triclinic copper(II) hexafluoroarsenate [#2] by r²SCAN+rVV10 → exfoliation energy (E_exf) 15.5 meV Å⁻², layer exfoliation energy (ΔE_exf) 23 meV per atom, ionization potential of the 2D sheet 9.51 eV, single-layer electron affinity 8.14 eV